Computed values

Compound, Symmetry, Theory, Result
AgBiIn₂Sn, P3m1, r²SCAN, N(E) within ~0.2 eV of E_F 0.442 states/eV per atom
Ba₄BiOP, I4mm, GGA-PBEsol, bulk modulus B 37 GPa